At the r2SCAN on HSE06 geometries level, Ti on Hf's site next to a vacancy of O in monoclinic HfO2 [P21/c] (charge +1, spin 1/2, on the O site with 3 Hf at a mean 2.08 Å, about C1 symmetry, nucleus: Hf with 7 O at 2.04 to 2.24 Å, 3.43 Å from the atom with the most spin) shows a net spin on the atom (in its Voronoi cell) of 0.002 electrons.

At the DFT (r2SCAN) level, N at the coincidence interface of Rh(111) with O-terminated α-quartz SiO2(0001) (most stable interstitial site, one solute atom per 0.81 nm², matched at 13:4 surface cells, rotated by 13.9°, SiO2 strained by -1.5% and -1.5%) (remark: not checked against measurements; an idealized interface, with no sites tried inside the SiO2) shows a segregation energy from an interstitial site in bulk Rh (negative if bound) of -0.96 eV.

According to B3LYP-D4/C-PCM with no outer waters, aqueous [Co(C2H3N)(H2O)5]²⁺ (octahedral, quartet, ligand bound by 1 N; ligand, in any protonation state: acetonitrile) has a bond length from Co to the ligand's N of 2.078 Å, a shortest bond length from Co to water of 2.114 Å and a longest bond length from Co to water of 2.133 Å.

According to HSE06+D3(BJ)//r2SCAN+rVV10, an isolated P adatom on the bare InP(110) surface (remark: not checked against measurements) has an adsorption energy from the free atom (negative if bound) of -2.369 eV.